{"compound": "Zn2GaMoO5", "space_group": "P3m1", "method": "G0W0 from HSE06", "least direct gap within one spin by G0W0 from HSE06 [eV]": 2.29, "splitting of the conduction edge between the spins by G0W0 from HSE06 [eV]": 0.00, "band gap by G0W0 from HSE06 [eV]": 2.13, "splitting of the valence edge between the spins by G0W0 from HSE06 [eV]": 0.00}
{"compound": "Fe3MoO6", "space_group": "R3", "method": "G0W0 from HSE06", "least direct gap within one spin by G0W0 from HSE06 [eV]": 1.81, "splitting of the conduction edge between the spins by G0W0 from HSE06 [eV]": 0.00, "band gap by G0W0 from HSE06 [eV]": 1.68, "splitting of the valence edge between the spins by G0W0 from HSE06 [eV]": 0.00}